Computed values

| Crystal | Space group | Method | Remark | ΔH_mix relative to KAlTe₂ (I4/mcm) and KInTe₂ (I4/mcm) [meV atom⁻¹] |
|---|---|---|---|---|
| ordered KAl₀.₅In₀.₅Te₂ | I4̄2m, #121 | r2SCAN | doubtful: it includes the strain energy of another functional's geometry | 2.860 |